Calculated properties

Within r2SCAN+rVV10, ilmenite-type MgSnO3 (R-3) is found to have a maximum eigenvalue of the hole effective-mass tensor of 3.20 m_0, a splitting between the top two valence bands at the VBM of 0.17 eV, a smallest vertical gap to the next band up among states near the conduction band edge of 3.20 eV and a minimum energy spacing between the highest and second-highest valence bands near the band edge of 0.01 eV.

orthorhombic aluminum arsenate (Cmmm, #65) was studied in r2SCAN+rVV10, where its maximum eigenvalue of the hole effective-mass tensor equals 1.79 m_0, its splitting between the top two valence bands at the VBM equals 0.77 eV, its smallest vertical gap to the next band up among states near the conduction band edge equals 3.50 eV and its minimum energy spacing between the highest and second-highest valence bands near the band edge equals 0.72 eV.

Within r2SCAN+rVV10, zircon-type thorium silicate is found to have a maximum eigenvalue of the hole effective-mass tensor of 3.60 m_0, a splitting between the top two valence bands at the VBM of 0.27 eV, a smallest vertical gap to the next band up among states near the conduction band edge of 0.15 eV and a minimum energy spacing between the highest and second-highest valence bands near the band edge of 0.00 eV.

Within r2SCAN+rVV10, orthorhombic gallium dichloride (Pnna, #52) is found to have a maximum eigenvalue of the hole effective-mass tensor of 11.66 m_0, a splitting between the top two valence bands at the VBM of 0.06 eV, a smallest vertical gap to the next band up among states near the conduction band edge of 0.25 eV, a minimum energy spacing between the highest and second-highest valence bands near the band edge of 0.00 eV, a splitting between the spin-up and spin-down conduction band minima of 0.00 eV and a depth of the highest opposite-spin valence state below the valence band maximum of 0.00 eV.

Within r2SCAN+rVV10, trigonal sodium hexafluoroplumbate (P-31m, #162) is found to have a maximum eigenvalue of the hole effective-mass tensor of 23.16 m_0, a splitting between the top two valence bands at the VBM of 0.17 eV, a smallest vertical gap to the next band up among states near the conduction band edge of 5.00 eV and a minimum energy spacing between the highest and second-highest valence bands near the band edge of 0.00 eV.

Na2CdBr2F2 (I4/mmm) was studied in r2SCAN, where its maximum eigenvalue of the hole effective-mass tensor equals 2.60 m_0, its splitting between the top two valence bands at the VBM equals 0.31 eV, its smallest vertical gap to the next band up among states near the conduction band edge equals 2.90 eV and its minimum energy spacing between the highest and second-highest valence bands near the band edge equals 0.00 eV.

Within r2SCAN+rVV10, orthorhombic cesium metatitanate (Cmcm, #63) is found to have a maximum eigenvalue of the hole effective-mass tensor of 10.16 m_0, a splitting between the top two valence bands at the VBM of 0.20 eV, a smallest vertical gap to the next band up among states near the conduction band edge of 0.28 eV and a minimum energy spacing between the highest and second-highest valence bands near the band edge of 0.03 eV.

Within r2SCAN+rVV10, tetragonal tin dichloride difluoride (I4/mmm, #139) is found to have a maximum eigenvalue of the hole effective-mass tensor of 20.07 m_0, a splitting between the top two valence bands at the VBM of 0.00 eV, a smallest vertical gap to the next band up among states near the conduction band edge of 4.85 eV and a minimum energy spacing between the highest and second-highest valence bands near the band edge of 0.00 eV.

Within r2SCAN+rVV10, LiInSiO4 (Pnma) is found to have a maximum eigenvalue of the hole effective-mass tensor of 29.79 m_0, a splitting between the top two valence bands at the VBM of 0.00 eV, a smallest vertical gap to the next band up among states near the conduction band edge of 1.50 eV, a minimum energy spacing between the highest and second-highest valence bands near the band edge of 0.00 eV, a splitting between the spin-up and spin-down conduction band minima of 0.00 eV and a depth of the highest opposite-spin valence state below the valence band maximum of 0.00 eV.

rhombohedral lead metastannate (R-3, #148) was studied in r2SCAN+rVV10, where its maximum eigenvalue of the hole effective-mass tensor equals 1.76 m_0, its splitting between the top two valence bands at the VBM equals 0.84 eV, its smallest vertical gap to the next band up among states near the conduction band edge equals 0.76 eV and its minimum energy spacing between the highest and second-highest valence bands near the band edge equals 0.51 eV.

Within r2SCAN+rVV10, tetragonal thallium tetrachlorogallate (I-42m, #121) is found to have a maximum eigenvalue of the hole effective-mass tensor of 1.71 m_0, a splitting between the top two valence bands at the VBM of 0.78 eV, a smallest vertical gap to the next band up among states near the conduction band edge of 0.67 eV and a minimum energy spacing between the highest and second-highest valence bands near the band edge of 0.71 eV.

TlPbPO4 (Pnma) was studied in r2SCAN, where its maximum eigenvalue of the hole effective-mass tensor equals 12.88 m_0, its splitting between the top two valence bands at the VBM equals 0.00 eV, its smallest vertical gap to the next band up among states near the conduction band edge equals 0.00 eV, its minimum energy spacing between the highest and second-highest valence bands near the band edge equals 0.00 eV, its splitting between the spin-up and spin-down conduction band minima equals 0.00 eV and its depth of the highest opposite-spin valence state below the valence band maximum equals 0.00 eV.

Within r2SCAN+rVV10, trigonal Cd2SnF6 (P-31m, #162) is found to have a maximum eigenvalue of the hole effective-mass tensor of 1.47 m_0, a splitting between the top two valence bands at the VBM of 2.75 eV, a smallest vertical gap to the next band up among states near the conduction band edge of 3.00 eV and a minimum energy spacing between the highest and second-highest valence bands near the band edge of 2.61 eV.